Computed values

r2SCAN+rVV10//rev-vdW-DF2 run on elementary step *SiH3N(CH3)2 → *SiH2N(CH3)2 + *H on Si-terminated C54-TiSi2(111) in the presence of 4.4 preadsorbed CH3CH(CH3)O per nm², in-plane cell area 1.36 nm² (remark: the same calculation in rev-vdW-DF2 missed its lab check on clean surfaces' barriers; the layer has a lower arrangement that the search missed; the surface itself rearranges; counts from the reactant's rearranged layer; the top may be too high, as its layer is in a higher form than the reactant's; the search may have missed a lower arrangement of the layer) finished: transition-state energy referenced to the vapor-phase reactant = 1.34 eV
optB88-vdW//rev-vdW-DF2 run on the reaction Ir(CH2CHCH2)3* → Ir(CH2CHCH2)2(CH2CHCH)* + H* on Ir(111) precovered with 3.1 CH2CHCH2 per nm², 1.61 nm² cell (remark: the same calculation in rev-vdW-DF2 missed its lab check on clean surfaces' barriers; the barrier may be far too high, as the path may not begin at the reactant's lowest pose; any barrier to entering the layer is left out) finished: transition-state energy referenced to the vapor-phase reactant = -0.27 eV
RPBE//rev-vdW-DF2 run on CH3CH2CH3* dissociation to CH3CH2CH2* + H* on the Ti5Si3(0001) surface exposing both Si and Ti (remark: the program warned about an electronic state) finished: transition-state energy referenced to the vapor-phase reactant = 0.94 eV
RPBE//rev-vdW-DF2 run on CH3CH(CH3)OH(ads) → CH3C(CH3)OH(ads) + H(ads) on MeCp-covered Ru(0001) (1.9 MeCp/nm²), in-plane cell area 1.59 nm² (remark: any barrier to entering the layer is left out) finished: transition-state energy referenced to the vapor-phase reactant = 1.51 eV